kilchoanite (tricalcium disilicate) | r2SCAN meta-GGA | density: 3.00 g/cm³ | energy above competing phases: 1 meV/atom | cohesive energy: 6.26 eV/atom [measured: density 2.99 g/cm³ (kilchoanite, measured specific gravity)]